First-principles data

Calculations on a neutral scandium monovacancy (V_Sc) in orthorhombic ScNiGe [Pnma, No. 62] (Sc-rich) with r2SCAN meta-GGA yield a ΔE_f of 3.73 eV.

With r2SCAN meta-GGA, we obtain for a random substitutional alloy of Mo₁.₂₅Ta₃.₇₅Si₃ [I4/mcm, No. 140] an average volume per atom of 15.4 Å3/atom.

With r²SCAN with HSE06 band edges, we obtain for a strontium monovacancy (v_Sr) in orthorhombic SrVO₂(SeO₃)F [Pbca, No. 61] a no. of unpaired e⁻ (charge +4) of 0.00, a no. of unpaired e⁻ (charge +1) of 1, a no. of unpaired e⁻ (charge 0) of 0.00, a no. of unpaired e⁻ (charge -1) of 1 and a no. of unpaired e⁻ (charge -2) of 0.00.

With r²SCAN with HSE06 band edges, we obtain for barium-site potassium (K_Ba) in trigonal BaPdTeO₆ [P312, No. 149] (remark: further charges may be stable) a zero-phonon energy for electron capture at a centre of charge 0 of 2.69 eV, a reorganisation energy λ for electron capture by a centre of charge 0 of 0.54 eV, an average phonon energy ⟨ħω⟩ for electron trapping at a defect of charge 0 of 57 meV, a Huang–Rhys factor (lower bound) for electron capture in the 0 charge state of 9.4, a classical barrier for nonradiative electron capture in the 0 charge state of 2.16 eV and a PL band maximum ħω_max for radiative capture of a CBM electron in charge state 0 of 2.16 eV.

With r²SCAN with HSE06 band edges, we obtain for a phosphorus monovacancy (V_P) in CuAu-ordered InGaP₂ a (+/0) defect level above the top of the valence band of 1.13 eV and a (+/0) defect level below the bottom of the conduction band of 0.63 eV.

With HSE06 hybrid DFT, we obtain for the (001) surface of Cu2CdSiSe3S [Cm] (ending in half a plane of Cu over 2 Se, from the bulk band edges) an electron affinity of 3.61 eV.

Calculations on the carbon–tin complex (C_As–Sn_In) in CuAu-type InGaAs₂ (an ordered alloy) with HSE06 hybrid DFT yield a total magnetic moment in charge state 0 of 0 μ_B.

Calculations on sulfur interstitial migration in ZnO (zinc oxide) (q=0) with HSE06 hybrid DFT (remark: this method missed its lab check) yield a barrier to long-range migration in 3D of 0.82 eV.

With r2SCAN meta-GGA, we obtain for the (101) surface of CaIn [I4/mmm] (ending in Ca over Ca and 2 In) an E_surf of 0.67 J/m2.

Calculations on the (100) surface plane of orthorhombic PdPS (palladium phosphide sulfide) [Pbcn, No. 60] (outermost layer S, subsurface Pd, from the bulk band edges) with r²SCAN+rVV10 yield an ionization energy of 5.78 eV.

With r²SCAN with HSE06 band edges, we obtain for the phosphorus self-interstitial (Pᵢ) in CuAu-ordered Ga₂AsP a no. of unpaired e⁻ (charge +1) of 0.00, a no. of unpaired e⁻ (charge 0) of 1 and a no. of unpaired e⁻ (charge -1) of 0.00.

Calculations on scandium-site zirconium (Zr_Sc) in wolframite-type scandium tantalate [P2/c, No. 13] with r²SCAN with HSE06 band edges yield a (+/0) defect level above the top of the valence band of 5.07 eV and a (+/0) defect level below the bottom of the conduction band of 0.74 eV.

Calculations on triclinic NaTcCl₄ [P-1, No. 2] with r²SCAN+rVV10 yield a minimum Tc–Tc interatomic distance of 2.16 Å, a d_NN(Tc–Cl) of 2.32 Å and a d_NN(Na–Cl) of 2.84 Å.

Calculations on the ruthenium self-interstitial (Ruᵢ) in triclinic Ru₃Al₂Si₃ [P-1, No. 2] (in the growth that favours it most) with r²SCAN with HSE06 band edges yield a defect formation energy at mid-gap of 2.73 eV.

With HSE06 hybrid DFT, we obtain for monoclinic Ta₂VSe₂S₄ [Cm, No. 8] a computed electronic band gap of a single layer of 1.04 eV.

With r²SCAN+rVV10, we obtain for monoclinic FeNbTe₂ [P2₁/c, No. 14] a net moment μ_net of the free-standing layer of 2 μB per formula unit, a single-layer thickness (outermost atoms, center to center) of 4.55 Å, a repeat distance per layer in the bulk of 7.39 Å and a shortest interlayer contact of 3.94 Å.